First-principles data

Crystal, Space group, Functional, Result
SrPt₂In₂, "C2/m, No. 12", MACE-MPA-0 (machine-learned potential), modulus of rigidity (Hill average) 24.29 GPa; VRH-averaged elastic modulus E 63.79 GPa; Poisson's ratio (Voigt–Reuss–Hill average) 0.313; longitudinal wave velocity of the polycrystalline aggregate 3.071 km s⁻¹; v_t (polycrystal) 1.601 km s⁻¹; Debye temperature Θ_D from the average sound velocity 182.9 K
K2AgSb, Cmcm, PBEsol, modulus of rigidity (Hill average) 9.96 GPa; VRH-averaged elastic modulus E 25.57 GPa; Poisson's ratio (Voigt–Reuss–Hill average) 0.283; longitudinal wave velocity of the polycrystalline aggregate 2.924 km s⁻¹; v_t (polycrystal) 1.608 km s⁻¹; Debye temperature Θ_D from the average sound velocity 166.1 K
Ba₃Cu₂O₆, "I4/mmm, No. 139", MACE-MPA-0 (machine-learned potential), modulus of rigidity (Hill average) 39.98 GPa; VRH-averaged elastic modulus E 103.9 GPa; elastic stiffness constant C11 136.5 GPa; elastic stiffness constant C12 70.11 GPa; elastic stiffness constant C13 56.29 GPa; elastic stiffness constant C33 140.2 GPa
Hf₃Zr₂MnGaSb₂, "Amm2, No. 38", PET-OMat-S (machine-learned potential), modulus of rigidity (Hill average) 44.85 GPa; VRH-averaged elastic modulus E 117.5 GPa; max. Γ phonon freq. (computed cell) 273.8 cm^-1; Poisson's ratio (Voigt–Reuss–Hill average) 0.309; longitudinal wave velocity of the polycrystalline aggregate 4.157 km s⁻¹; v_t (polycrystal) 2.183 km s⁻¹
MgRhNiIn, "F4̄3m, No. 216", PET-OMat-S (machine-learned potential), modulus of rigidity (Hill average) 36.03 GPa; VRH-averaged elastic modulus E 98.38 GPa; elastic stiffness constant C11 135.7 GPa; elastic stiffness constant C12 114.9 GPa; elastic stiffness constant C44 77.05 GPa; Poisson's ratio (Voigt–Reuss–Hill average) 0.365
Cs2WOCl5, I4mm, PET-MAD-S 1.6 (machine-learned potential), modulus of rigidity (Hill average) 6.44 GPa; VRH-averaged elastic modulus E 16.15 GPa; elastic stiffness constant C11 21.02 GPa; elastic stiffness constant C12 3.73 GPa; elastic stiffness constant C13 7.81 GPa; elastic stiffness constant C33 17.56 GPa
AlO, "Immm, No. 71", r2SCAN, modulus of rigidity (Hill average) 63.45 GPa; VRH-averaged elastic modulus E 159.9 GPa; Poisson's ratio (Voigt–Reuss–Hill average) 0.260; longitudinal wave velocity of the polycrystalline aggregate 8.284 km s⁻¹; v_t (polycrystal) 4.715 km s⁻¹; Debye temperature Θ_D from the average sound velocity 672.3 K
MnFe₄Ni₅, "P4/m, No. 83", MACE-MPA-0 (machine-learned potential), modulus of rigidity (Hill average) 89.28 GPa; VRH-averaged elastic modulus E 227.9 GPa; elastic stiffness constant C11 248.7 GPa; elastic stiffness constant C12 108.9 GPa; elastic stiffness constant C13 130.4 GPa; elastic stiffness constant C33 307.4 GPa
Ca₂LaInSe₂S₂, "P2/m, No. 10", r2SCAN, modulus of rigidity (Hill average) 24.76 GPa; VRH-averaged elastic modulus E 63.53 GPa; alloy formation enthalpy from the P2/m parent compounds Ca₂LaInSe₄ and Ca₂LaInS₄ 7.902 meV atom⁻¹; Poisson's ratio (Voigt–Reuss–Hill average) 0.283; longitudinal wave velocity of the polycrystalline aggregate 4.383 km s⁻¹; v_t (polycrystal) 2.412 km s⁻¹
BaPbCl4, P4/mmm, PET-OMat-S (machine-learned potential), modulus of rigidity (Hill average) 10.27 GPa; VRH-averaged elastic modulus E 27.91 GPa; elastic stiffness constant C11 47.32 GPa; elastic stiffness constant C12 30.29 GPa; elastic stiffness constant C13 20.91 GPa; elastic stiffness constant C33 58.44 GPa
PbCdSn₂Se₃S, "Cm, No. 8", PET-MAD-S 1.6 (machine-learned potential), modulus of rigidity (Hill average) 16.13 GPa; VRH-averaged elastic modulus E 42.05 GPa; max. Γ phonon freq. (computed cell) 195.3 cm^-1; Poisson's ratio (Voigt–Reuss–Hill average) 0.303; longitudinal wave velocity of the polycrystalline aggregate 2.972 km s⁻¹; v_t (polycrystal) 1.579 km s⁻¹
Fe3Co5Ni2, Cm, MACE-MPA-0 (machine-learned potential), modulus of rigidity (Hill average) 63.75 GPa; VRH-averaged elastic modulus E 169.6 GPa; Poisson's ratio (Voigt–Reuss–Hill average) 0.330; longitudinal wave velocity of the polycrystalline aggregate 5.423 km s⁻¹; v_t (polycrystal) 2.734 km s⁻¹; Debye temperature Θ_D from the average sound velocity 406.9 K